Calculated properties

compound & symmetry & system & functional & remark & result \\
\hline
Fe4Ni & - & (001) film, about 7 Å thick, with Mn for the outermost Fe & DFT-PBEsol & - & near-Fermi-level density of states (DOS, window half-width ≈ 0.2 eV) 2.018 states/eV per atom; spin polarization ratio near the Fermi energy -5.14 %; highest spin magnetic moment among all atomic sites 2.709 μ_B \\
WGeSi & I4mm & (100) surface, 4.9 Å film & optB88-vdW & - & near-Fermi-level density of states (DOS, window half-width ≈ 0.2 eV) 0.478 states/eV per atom \\
CsCl-type RhIn & Pm-3m & - & DFT-PBEsol & - & near-Fermi-level density of states (DOS, window half-width ≈ 0.2 eV) 0.552 states/eV per atom; mean Fermi speed 3.834 10⁵ m/s \\
TiSSe & P3m1 & nanosheet, 4-layer slab & DFT-PBE & - & near-Fermi-level density of states (DOS, window half-width ≈ 0.2 eV) 0.241 states/eV per atom \\
Hg & P6/mmm & (11-20) surface, 8.4 Å film & DFT-PBEsol & doubtful & near-Fermi-level density of states (DOS, window half-width ≈ 0.2 eV) 0.143 states/eV per atom \\
TiPdGe & P-62m & (10-10) surface, 3.8 Å film & DFT-PBEsol & - & near-Fermi-level density of states (DOS, window half-width ≈ 0.2 eV) 1.309 states/eV per atom \\
IrRuSi4 & R-3m & (11-20) surface plane, slab thickness = 4.0 Å & DFT (LDA) & - & near-Fermi-level density of states (DOS, window half-width ≈ 0.2 eV) 0.622 states/eV per atom \\
Th2Cu & I4/mcm & (101) surface, 4.4 Å film & DFT-PBEsol & - & near-Fermi-level density of states (DOS, window half-width ≈ 0.2 eV) 1.257 states/eV per atom \\
SnTiS2Se2 & Pm & nanosheet, thickness 1 layer & PBE+D3(BJ) & - & near-Fermi-level density of states (DOS, window half-width ≈ 0.2 eV) 0.205 states/eV per atom \\
FeNi3 & I4/mmm & (100) surface plane, slab thickness = 5.3 Å & DFT-PBE & - & near-Fermi-level density of states (DOS, window half-width ≈ 0.2 eV) 1.247 states/eV per atom; spin polarization ratio near the Fermi energy -72.83 %; highest spin magnetic moment among all atomic sites 3.060 μ_B \\
NiLaSi & I41md & (110) surface plane, slab thickness = 4.4 Å & DFT-r2SCAN & - & near-Fermi-level density of states (DOS, window half-width ≈ 0.2 eV) 0.794 states/eV per atom \\
VTiO4 & I-4m2 & (100) surface plane, slab thickness = 3.8 Å & DFT-PBE & - & near-Fermi-level density of states (DOS, window half-width ≈ 0.2 eV) 0.567 states/eV per atom; spin polarization ratio near the Fermi energy 81.85 %; highest spin magnetic moment among all atomic sites 0.743 μ_B \\